DFT results

We ran rev-vdW-DF2 on CH adsorbed on Rh(111) precovered with 4.0 CHC per nm² (1.01 nm² cell) (remark: this method missed its lab check on clean surfaces; the surface itself rearranges) and found that its E_form using CH4 gas and H2 gas as references is 0.61 eV and its change in E_ads with respect to the pristine surface (positive = less strongly bound) is 0.01 eV. We ran HSE06 (relaxed in HSE06) on F on O's site in amorphous InGaZnO4 (cooled at 3 K/ps) (mean over sites, Fermi level at the conduction band minimum, against ½F2 and ½O2) (remark: a learned potential made the glass; not checked against measurements; some sites trap no further electrons; some of its traps are shallow in r2SCAN, and may ionise in a larger cell) and found that its charged-state formation energy (q = -1) is 0.65 eV. When Mo(CH2CHCH2)3* on Mo(110) is calculated with rev-vdW-DF2 (remark: this method missed its lab check), the ΔEf (vs. Mo(s), CH4(g), H2(g)) is 5.53 eV. When CH3NC(CH3)NCH* on Ru(10-11) is calculated with optB88-vdW//rev-vdW-DF2 (remark: the same calculation in rev-vdW-DF2 missed its lab check), the formation energy referenced to gas-phase CH4, NH3 and H2 is 2.44 eV.